Task: estimate the GGA-PBEsol result for a rutile TiO<sub>2</sub> supercell (16 formula units) containing 1 oxygen vacancy and 2 Al substituting for Ti (-2% biaxially strained (101) film, most stable arrangement identified, space group P1, axes as in ideal rutile, single-domain state at constant strain and 0 K) (remark: the same calculation in r2SCAN+rVV10 missed its lab check; the rutile cell can't hold a distortion that may lower it; for one orientation of the dopants; the cell is polar, so this may be a frozen ferroelectric's response; r2SCAN+rVV10 missed a lab check of how strain shifts anatase's soft mode; undoped rutile TiO2 comes out much too soft).
Answer: through-thickness polarization induced by a 1 MV/cm field (polarity with the stronger response) 23.14 μC/cm² and stored energy density U (E = 1 MV/cm, out of plane, softer polarity) 6.49 J/cm³

Task: estimate the DFT-LDA result for Ba-substituted perovskite SrTiO<sub>3</sub> (1 Ba on Sr sites per 4 formula units) ((001) film at -1% biaxial strain, space group Cmm2, pseudocubic axes a ≤ b, single domain at 0 K and fixed strain) (remark: the same calculation in r2SCAN+rVV10 missed its lab check; for one orientation of the dopants; seems to include a switch that may be irreversible; the cell is polar, so this may be a frozen ferroelectric's response; r2SCAN+rVV10 missed a lab check of how strain shifts anatase's soft mode; omits the quantum motion that keeps real SrTiO3 non-polar).
Answer: through-thickness polarization induced by a 1 MV/cm field (polarity with the stronger response) 47.14 μC/cm² and stored energy density U (E = 1 MV/cm, out of plane, softer polarity) 3.54 J/cm³

Task: estimate the r²SCAN+rVV10 with PBEsol's Born charges and ε∞ result for rutile-phase TiO<sub>2</sub> doped substitutionally with 1 Al in place of Ti and interstitially with 1 H per 8 formula units (fully strained single-domain (110) epilayer on MoO<sub>2</sub>, lowest-energy configuration sampled, SG P1, axes as in ideal rutile, a ≤ b, at 0 K and constant strain) (remark: this method missed its lab check; r2SCAN+rVV10 missed a lab check of how strain shifts anatase's soft mode; undoped rutile TiO2 comes out much too soft).
Answer: through-thickness polarization induced by a 1 MV/cm field (polarity with the stronger response) 4.66 μC/cm² and stored energy density U (E = 1 MV/cm, out of plane, softer polarity) 2.39 J/cm³

Task: estimate the DFT-LDA result for SrTiO<sub>3</sub> crystallized in a perovskite lattice ((001) film clamped to the lattice of SrVO3, space group I4cm, pseudocubic axes a ≤ b, single domain at 0 K and fixed strain) (remark: the same calculation in r2SCAN+rVV10 missed its lab check; seems to include a switch that may be irreversible; the cell is polar, so this may be a frozen ferroelectric's response; r2SCAN+rVV10 missed a lab check of how strain shifts anatase's soft mode; omits the quantum motion that keeps real SrTiO3 non-polar).
Answer: through-thickness polarization induced by a 1 MV/cm field (polarity with the stronger response) 41.89 μC/cm² and stored energy density U (E = 1 MV/cm, out of plane, softer polarity) 2.93 J/cm³

Task: estimate the GGA-PBEsol result for rutile TiO2 with 2 Al for Ti and 1 O vacancy in 8 formula units (lowest arrangement found, (100) film at -2% biaxial strain, space group P1, the ideal rutile cell's axes, single domain at 0 K and fixed strain) (remark: the same calculation in r2SCAN+rVV10 missed its lab check; r2SCAN+rVV10 missed a lab check of how strain shifts anatase's soft mode; undoped rutile TiO2 comes out much too soft).
Answer: through-thickness polarization induced by a 1 MV/cm field (polarity with the stronger response) 2.73 μC/cm² and stored energy density U (E = 1 MV/cm, out of plane, softer polarity) 1.38 J/cm³

Task: estimate the r²SCAN+rVV10 with PBEsol's Born charges and ε∞ result for rutile-type TiO<sub>2</sub> ((101) film at +3% biaxial strain, space group P1, the ideal rutile cell's axes, single domain at 0 K and fixed strain) (remark: this method missed its lab check; r2SCAN+rVV10 missed a lab check of how strain shifts anatase's soft mode; undoped rutile TiO2 comes out much too soft).
Answer: through-thickness polarization induced by a 1 MV/cm field (polarity with the stronger response) 17.78 μC/cm² and stored energy density U (E = 1 MV/cm, out of plane, softer polarity) 9.43 J/cm³

Q: What does GGA-PBEsol give for Hf-doped rutile TiO<sub>2</sub> (1 Hf replacing Ti in 8 formula units) ((001) film at +2% biaxial strain, space group P1, the ideal rutile cell's axes a ≤ b, single domain at 0 K and fixed strain) (remark: the same calculation in r2SCAN+rVV10 missed its lab check; functionals disagree on how polar it is; the cell is polar, so this may be a frozen ferroelectric's response; r2SCAN+rVV10 missed a lab check of how strain shifts anatase's soft mode; undoped rutile TiO2 comes out much too soft)?
A: The through-thickness polarization induced by a 1 MV/cm field (polarity with the stronger response) is 18.48 μC/cm² and the stored energy density U (E = 1 MV/cm, out of plane, softer polarity) is 8.56 J/cm³.

Q: What does DFT-LDA give for (La, Al) co-substituted perovskite SrTiO<sub>3</sub> (1 La on Sr sites and 1 Al on Ti sites per 4 formula units) (lowest arrangement found, (001) film clamped to the lattice of SrRuO3, space group P1, pseudocubic axes a ≤ b, single domain at 0 K and fixed strain) (remark: the same calculation in r2SCAN+rVV10 missed its lab check; for one orientation of the dopants; the cell is polar, so this may be a frozen ferroelectric's response; r2SCAN+rVV10 missed a lab check of how strain shifts anatase's soft mode; omits the quantum motion that keeps real SrTiO3 non-polar)?
A: The through-thickness polarization induced by a 1 MV/cm field (polarity with the stronger response) is 4.63 μC/cm² and the stored energy density U (E = 1 MV/cm, out of plane, softer polarity) is 2.32 J/cm³.

Task: estimate the GGA-PBEsol result for rutile-phase TiO<sub>2</sub> doped substitutionally with 1 Al in place of Ti and interstitially with 1 H per 8 formula units (pseudomorphic (101) film on SnO<sub>2</sub>, lowest-energy arrangement identified, space group P1, parent rutile axes, single-domain constant-strain response at 0 K) (remark: the same calculation in r2SCAN+rVV10 missed its lab check; for one orientation of the dopants; the cell is polar, so this may be a frozen ferroelectric's response; r2SCAN+rVV10 missed a lab check of how strain shifts anatase's soft mode; undoped rutile TiO2 comes out much too soft).
Answer: through-thickness polarization induced by a 1 MV/cm field (polarity with the stronger response) 5.85 μC/cm² and stored energy density U (E = 1 MV/cm, out of plane, softer polarity) 2.93 J/cm³

Task: estimate the GGA-PBEsol result for rock-salt MgO with 1 Be for Mg in 16 formula units ((001) film clamped to the lattice of VN, space group Cm, pseudocubic axes a ≤ b, single domain at 0 K and fixed strain) (remark: not checked against measurements; r2SCAN+rVV10 missed a lab check of how strain shifts anatase's soft mode; r2SCAN+rVV10 misses the rise in permittivity seen in real (Be,Mg)O films).
Answer: through-thickness polarization induced by a 1 MV/cm field (polarity with the stronger response) 1.21 μC/cm² and stored energy density U (E = 1 MV/cm, out of plane, softer polarity) 0.60 J/cm³

Q: What does GGA-PBEsol give for rutile-phase TiO<sub>2</sub> doped substitutionally with 1 Al in place of Ti and interstitially with 1 H per 8 formula units (pseudomorphic (101) film on RuO<sub>2</sub>, lowest-energy arrangement identified, space group P1, parent rutile axes, single-domain constant-strain response at 0 K) (remark: the same calculation in r2SCAN+rVV10 missed its lab check; for one orientation of the dopants; r2SCAN+rVV10 missed a lab check of how strain shifts anatase's soft mode; undoped rutile TiO2 comes out much too soft)?
A: The through-thickness polarization induced by a 1 MV/cm field (polarity with the stronger response) is 14.68 μC/cm² and the stored energy density U (E = 1 MV/cm, out of plane, softer polarity) is 6.72 J/cm³.

Q: What does r²SCAN+rVV10 with PBEsol's Born charges and ε∞ give for a rutile TiO<sub>2</sub> supercell (8 formula units) containing 1 oxygen vacancy and 2 Ga substituting for Ti (lowest-energy arrangement considered, 0% biaxial epitaxial strain, (001) film, space group Cm, ideal rutile axes ordered a ≤ b, single-domain state at 0 K with strain held fixed) (remark: this method missed its lab check; functionals disagree on whether it's polar; r2SCAN+rVV10 missed a lab check of how strain shifts anatase's soft mode; undoped rutile TiO2 comes out much too soft)?
A: The through-thickness polarization induced by a 1 MV/cm field (polarity with the stronger response) is 4.86 μC/cm² and the stored energy density U (E = 1 MV/cm, out of plane, softer polarity) is 2.43 J/cm³.